Computed values

orthorhombic Ba₅As₂O₂ (No. 46) was studied in r²SCAN+rVV10 and r²SCAN (remark: signs depend on the cell's orientation), where its piezoelectric coefficient d15 equals -8.5 pC/N, its piezoelectric coefficient d24 equals -5.2 pC/N, its piezoelectric coefficient d31 equals -16.3 pC/N, its piezoelectric coefficient d32 equals -4.6 pC/N and its piezoelectric coefficient d33 equals 21.7 pC/N.

tetragonal AgCuZnSiTe₄ (No. 82) was studied in r²SCAN+rVV10 and r²SCAN (remark: signs depend on the cell's orientation), where its piezoelectric coefficient d14 equals -0.8 pC/N, its piezoelectric coefficient d15 equals -0.6 pC/N, its piezoelectric coefficient d31 equals -0.7 pC/N and its piezoelectric coefficient d36 equals -2.0 pC/N.